First-principles data

MgTi2Mo (P4/mmm) was studied in DFT-PBEsol, where its θD from elastic constants equals 341.8 K.
MgLa2Al (P4/mmm) was studied in DFT-PBEsol, where its ab-plane electron-phonon resistivity at 300 K equals 120.3 μΩ·cm, its phonon-limited resistivity along the c axis at 300 K equals 76.60 μΩ·cm, its electron-phonon coupling parameter equals 1.074 and its conduction-electron mean free path at 300 K equals 2.273 nm.
Within BEEF-vdW, SiGe (P-3m1) (-1.5% biaxial strain parallel to (0001)) is found to have an atomic volume of 21.5 Å³/atom.
Ba2Sr2Ti2Te7Se (P1) was studied in AM05 (remark: doubtful: it includes the strain energy of another functional's geometry), where its formation energy referenced to the P21/m phases of BaSrTiSe4 and BaSrTiTe4 equals -2.199 meV per atom.
Measurements on unstrained Ni3Al (L12, Pm-3m) find a saturation moment per atom of 0.0575 μB. Within WC, γ′-Ni3Al (uniaxial [001] strain of +2%) is found to have a total magnetic moment per atom of 0.10 μB/atom.
Nb2Al (I4/mmm) (using the Nb2In cell parameters) was studied in DFT-PBEsol, where its lowest zone-center optical phonon frequency (negative if imaginary) equals 161.9 cm-1.
ScRhZn4 (F-43m) (uniaxial [001] strain of +1.2%) was studied in SevenNet-0 (machine-learned potential), where its E_strain equals 0.191 meV per atom and its uniaxial tensile stress (negative in compression) equals 0.341 GPa.
Within DFT-r2SCAN, Ti2MoC2Si (P3m1) is found to have an atomic volume of 11.9 Å³/atom.